DFT-LDA predicts that cubic O<sub>3</sub>SrTi (+1.2% uniaxial strain along [111]) has a mean electronic relative permittivity of 6.404. Experimentally, unstrained O3SrTi (perovskite, Pm-3m) has an electronic permittivity of 5.2.
rev-vdW-DF2 gives SbBN2 (P-3m1) a volume of 14 Å³ per atom.
DFT-LDA predicts that rocksalt CSi (Fm-3m, No. 225) (remark: doubtful: it includes the strain energy of another functional's geometry) has an energy of formation of 0.4 eV per atom. As measured, CSi (cubic, beta, F-43m) has a formation enthalpy of -65.3 kJ/mol (298.15 K).
SevenNet-l3i5 (machine-learned potential) predicts that orthorhombic LaLuO<sub>3</sub> (lanthanum lutetium oxide) (Pnma, No. 62) (-3% uniaxial strain along [010]) has an energy relative to the unstrained cell of 6.841 meV/atom and a uniaxial stress, positive in tension of -5.072 GPa.